With DFT-HSE06, we obtain for the O 1s core level of VGaO4 (space group No. 63) a VBM-referenced binding energy (BE) of 526.74 eV.
With DFT-HSE06, we obtain for the O 1s core level of AlGaO3 (space group No. 155) a VBM-referenced binding energy (BE) of 526.99 eV.
Calculations on the Bi 4f7/2 core level of SnBi12O20 (space group No. 197) with DFT-HSE06 yield a VBM-referenced binding energy (BE) of 155.31 eV.
With DFT-r2SCAN, we obtain for the Ga 2p core level of ordered In0.125Ga0.875Sb (space group No. 216) (reference: gallium, in space group 64) a VBM-referenced binding energy (BE) of 1116.85 eV, a core-level binding energy shift of 0.45 eV, an initial-state component of the XPS chemical shift of 0.06 eV and a relaxation contribution to the binding energy shift of 0.40 eV.
With DFT-r2SCAN, we obtain for the Sn 3d core level of ordered Sn0.75Ge0.25O2 (space group No. 71) (reference: white tin, in space group 141) a VBM-referenced binding energy (BE) of 484.73 eV, a core-level binding energy shift of -0.17 eV, an initial-state component of the XPS chemical shift of -2.01 eV and a relaxation contribution to the binding energy shift of 1.84 eV.
Calculations on the Ca 2p core level of Mg2CaAs2 (space group No. 164) (reference: calcium, in space group 225) with DFT-r2SCAN yield a VBM-referenced binding energy (BE) of 345.93 eV, a core-level binding energy shift of -0.27 eV, an initial-state component of the XPS chemical shift of -1.50 eV and a relaxation contribution to the binding energy shift of 1.23 eV.
With DFT-r2SCAN, we obtain for the Mn 2p core level of higher manganese silicide Mn4Si7 (reference: ferromagnetic MnP, in space group 62) a VBM-referenced binding energy (BE) of 638.27 eV, a core-level binding energy shift of -0.43 eV, an initial-state component of the XPS chemical shift of -0.66 eV and a relaxation contribution to the binding energy shift of 0.23 eV.
With DFT-r2SCAN, we obtain for the Mg 2p core level of Mg3NiO4 (space group Pm-3m) (reference: magnesium, in space group 194) a VBM-referenced binding energy (BE) of 48.42 eV, a core-level binding energy shift of -1.08 eV, an initial-state component of the XPS chemical shift of -3.22 eV and a relaxation contribution to the binding energy shift of 2.14 eV.
Calculations on the Sc 2p core level of Sc2SeS2 (space group Immm) (reference: scandium, in space group 194) with DFT-r2SCAN yield a VBM-referenced binding energy (BE) of 399.51 eV, a core-level binding energy shift of 1.21 eV, an initial-state component of the XPS chemical shift of -0.04 eV and a relaxation contribution to the binding energy shift of 1.25 eV.
Calculations on the Y 3d core level of tetragonal NbYO4 (reference: yttrium, in space group 194) with DFT-r2SCAN yield a VBM-referenced binding energy (BE) of 155.02 eV, a core-level binding energy shift of -0.78 eV, an initial-state component of the XPS chemical shift of -3.13 eV and a relaxation contribution to the binding energy shift of 2.35 eV.
Calculations on the O 1s core level of thortveitite-type Sc2Ge2O7 with DFT-HSE06 yield a VBM-referenced binding energy (BE) of 526.69 eV.
Calculations on the P 2p3/2 core level of Ga3AlP4 (space group P-43m) with DFT-HSE06 yield a VBM-referenced binding energy (BE) of 127.79 eV.